| formula | space group | functional | result |
|---|---|---|---|
| La2TaRh3Ge4 (lanthanum tantalum rhodium germanide) | P-4m2 | r2SCAN meta-GGA | average QTAIM atomic volume of La 21.0 Å^3; average QTAIM atomic volume of Ta 17.2 Å^3; average QTAIM atomic volume of Rh 20.6 Å^3; average QTAIM atomic volume of Ge 17.9 Å^3 |
| AgRu3O12 (silver ruthenium oxide) | R3c | r2SCAN meta-GGA | average QTAIM atomic volume of Ag 16.4 Å^3; average QTAIM atomic volume of Ru 11.7 Å^3; average QTAIM atomic volume of O 17.9 Å^3 |
| MgNi2PdN | P4/mmm | r2SCAN meta-GGA | average QTAIM atomic volume of Mg 4.9 Å^3; average QTAIM atomic volume of Ni 11.2 Å^3; average QTAIM atomic volume of Pd 20.9 Å^3; average QTAIM atomic volume of N 9.9 Å^3 |
| Y2Ir4CuP3 (yttrium iridium copper phosphide) | P-4m2 | r2SCAN meta-GGA | average QTAIM atomic volume of Y 14.0 Å^3; average QTAIM atomic volume of Ir 19.4 Å^3; average QTAIM atomic volume of Cu 11.4 Å^3; average QTAIM atomic volume of P 14.4 Å^3 |
| La2Rh3Ge5 (lanthanum rhodium germanide) | Ibam | r2SCAN meta-GGA | average QTAIM atomic volume of La 20.9 Å^3; average QTAIM atomic volume of Rh 19.6 Å^3; average QTAIM atomic volume of Ge 17.6 Å^3 |
| NbCrGaC (niobium chromium gallium carbide) | P-6m2 | r2SCAN meta-GGA | average QTAIM atomic volume of Nb 13.7 Å^3; average QTAIM atomic volume of Cr 9.9 Å^3; average QTAIM atomic volume of Ga 18.3 Å^3; average QTAIM atomic volume of C 10.6 Å^3 |
| Sc3SiTe2 | C2/m | r2SCAN meta-GGA | average QTAIM atomic volume of Sc 12.1 Å^3; average QTAIM atomic volume of Si 32.4 Å^3; average QTAIM atomic volume of Te 37.4 Å^3 |
| intermetallic Nb2W3Mo | Cmmm | r2SCAN meta-GGA | average QTAIM atomic volume of Nb 14.0 Å^3; average QTAIM atomic volume of W 18.4 Å^3; average QTAIM atomic volume of Mo 15.6 Å^3 |